DFT results

Calculations on a neutral vanadium-on-silicon antisite defect in monoclinic V6SiC3 (P21/m, monoclinic) (40-atom cell, from the pure elements) with OFR2 (remark: doubtful: it includes the strain energy of another functional's geometry) yield a formation enthalpy of 2.26 eV.
Calculations on a neutral scandium-on-gallium antisite defect in hexagonal ScGaAlN3 (P63mc, hexagonal) (36-atom cell, from the pure elements) with r2SCAN+D3(BJ) yield a formation enthalpy of -2.54 eV.
With PBEsol, we obtain for a neutral vacancy on the rhodium sublattice (site 2 of 2) in triclinic RhBi2 (24-atom cell, Bi-rich) a formation enthalpy of 0.45 eV.
Calculations on a neutral Zr vacancy in CuMnZrS4 (Imma) (28-atom cell, from the pure elements) with HSE06 (remark: doubtful: it includes the strain energy of another functional's geometry) yield a formation enthalpy of 8.55 eV.
Calculations on a neutral silicon self-interstitial in hexagonal SrRh6Ge3Si (P-6m2, hexagonal) (33-atom cell, from the pure elements) with revTPSS (remark: doubtful: it includes the strain energy of another functional's geometry) yield a formation enthalpy of 2.04 eV.
With r²SCAN, we obtain for a neutral aluminum-on-scandium antisite defect (site 1 of 4) in tetragonal Sc9ZrAl2 (P4/mmm, tetragonal) (24-atom cell, from the pure elements) a formation enthalpy of -0.79 eV.
With PBEsol, we obtain for a neutral Ta vacancy (site 1 of 3) in Ta3W3C2N4 (P3m1) (48-atom cell, from the pure elements) a formation enthalpy of 3.21 eV.
Calculations on a neutral vacancy on the selenium sublattice in hexagonal ordered WSe0.5Te1.5 (P-6m2, hexagonal) (48-atom cell, from the pure elements) with r2SCAN+rVV10 yield a formation enthalpy of 4.10 eV.
With HSE06, we obtain for a neutral vacancy on the titanium sublattice (site 1 of 2) in monoclinic HfTi2O6 (Cm, monoclinic) (36-atom cell, from the pure elements) (remark: doubtful: the cell isn't fully relaxed) a formation enthalpy of 16.02 eV.
Calculations on a neutral yttrium-on-aluminum antisite defect (9-fold site) in trigonal Y3PdAl5 (P31m, trigonal) (27-atom cell, from the pure elements) with PBEsol yield a formation enthalpy of 2.95 eV.
Calculations on a neutral copper-on-aluminum antisite defect (8-fold site) in orthorhombic SrCu2Al3 (Cmcm, orthorhombic) (24-atom cell, from the pure elements) with MACE-MPA-0 (machine-learned potential) yield a formation enthalpy of 0.29 eV.
With HSE06, we obtain for a neutral vacancy on the yttrium sublattice (site 2 of 5) in tetragonal LaY14Zr (P4/mmm, tetragonal) (32-atom cell, from the pure elements) (remark: doubtful: it includes the strain energy of another functional's geometry) a formation enthalpy of 1.85 eV.
With PBEsol, we obtain for a neutral vacancy on the scandium sublattice in tetragonal Sc2IrAl (P4/mmm, tetragonal) (32-atom cell, from the pure elements) a formation enthalpy of 2.51 eV.
Calculations on a neutral Ir vacancy (site 2 of 2) in Ir2Ni (Pnma) (24-atom cell, Ir-rich) with HSE06 (remark: doubtful: it includes the strain energy of another functional's geometry) yield a formation enthalpy of 1.84 eV.
Calculations on a neutral vacancy on the potassium sublattice in monoclinic K2Li2HfSe4 (C2/m, monoclinic) (27-atom cell, from the pure elements) with r2SCAN+SOC (remark: doubtful: it includes the strain energy of another functional's geometry) yield a formation enthalpy of 3.26 eV.
Calculations on a neutral vacancy on the potassium sublattice (site 2 of 2) in trigonal K3Ta2FeO9 (P-3m1, trigonal) (30-atom cell, from the pure elements) with GAM (remark: doubtful: it includes the strain energy of another functional's geometry) yield a formation enthalpy of 3.39 eV.
With r2SCAN+SOC, we obtain for a neutral vacancy on the indium sublattice (5-fold site) in tetragonal CaPt2In7 (I4/mmm, tetragonal) (30-atom cell, from the pure elements) (remark: doubtful: it includes the strain energy of another functional's geometry) a formation enthalpy of 1.27 eV.
Calculations on a neutral selenium-on-mercury antisite defect (next to 4 Te) in trigonal Hg2ZnSeTe2 (P3m1, trigonal) (24-atom cell, from the pure elements) with SevenNet-l3i5 (machine-learned potential) yield a formation enthalpy of 0.85 eV.
Calculations on a neutral Zn vacancy in Ag4Zn2Al (Cmmm) (28-atom cell, from the pure elements) with r²SCAN yield a formation enthalpy of 0.72 eV.
Calculations on a neutral vacancy on the nitrogen sublattice (site 3 of 4) in rhombohedral ordered Sn1.5GeSi0.5N4 (R3m, rhombohedral) (56-atom cell, from the pure elements) with r²SCAN yield a formation enthalpy of 2.32 eV.
Calculations on a neutral hydrogen interstitial defect in trigonal ordered Hf0.8Zr0.2S0.2Se1.8 (P3m1, trigonal) (45-atom cell, from the pure elements) with PBEsol (remark: doubtful: it includes the strain energy of another functional's geometry) yield a formation enthalpy of 1.02 eV.
Calculations on a neutral manganese-on-scandium antisite defect in trigonal Sc3Zr3MnAs2 (P31m, trigonal) (27-atom cell, from the pure elements) with HSE06 (remark: doubtful: it includes the strain energy of another functional's geometry) yield a formation enthalpy of -1.83 eV.
With PBEsol, we obtain for a neutral antimony-on-indium antisite defect (next to 4 Sb) in trigonal ordered In0.5Al0.5As0.25Sb0.75 (P3m1, trigonal) (32-atom cell, from the pure elements) a formation enthalpy of 1.23 eV.
With SevenNet-0 (machine-learned potential), we obtain for a neutral selenium-on-sulfur antisite defect (site 1 of 3) in rhombohedral ordered Hg0.4Zn0.6S0.6Se0.4 (R3m, rhombohedral) (40-atom cell, from the pure elements) a formation enthalpy of -0.01 eV.